When rhombohedral InAlTe2 (R3m, #160) is calculated with r²SCAN, the mass density is 4.72 g/cm³, the decomposition energy (negative if stable) is 13 meV/atom and the cohesive energy of the solid is 3.10 eV per atom. When trigonal CdInGeAsSeCl2 (P-3m1, #164) is calculated with r²SCAN, the mass density is 4.53 g/cm³, the decomposition energy (negative if stable) is 38 meV/atom and the cohesive energy of the solid is 2.96 eV per atom. Experiment gives NaNO (phase not stated) a density of 2.466 g/cm³ (303 K). When monoclinic NaNO (P21/c, #14) is calculated with r²SCAN+rVV10, the mass density is 2.59 g/cm³, the decomposition energy (negative if stable) is 61 meV/atom and the cohesive energy of the solid is 3.79 eV per atom. When tetragonal RbFeO2 (P41212, #92) is calculated with r²SCAN+U, the mass density is 4.15 g/cm³ and the decomposition energy (negative if stable) is 10 meV/atom. When trigonal NaGa3SnP4 (P3m1, #156) is calculated with r²SCAN+rVV10, the mass density is 4.06 g/cm³, the decomposition energy (negative if stable) is 21 meV/atom and the cohesive energy of the solid is 3.55 eV per atom. We ran r²SCAN on trigonal CaTa2N2 (P-3m1, #164) (spin-unpolarized) and found that its mass density is 10.58 g/cm³, its cohesive energy of the solid is 6.57 eV per atom and its total DOS at the Fermi energy is 0.582 per eV per atom. When tetragonal ZnZr2WO8 (I-42m, #121) is calculated with GGA-PBEsol, the mass density is 7.22 g/cm³ and the decomposition energy (negative if stable) is 140 meV/atom. We ran r²SCAN+rVV10 on tetragonal Ca6BiS2ClF10 (I4mm, #107) and found that its mass density is 3.85 g/cm³, its decomposition energy (negative if stable) is 15 meV/atom and its cohesive energy of the solid is 5.20 eV per atom.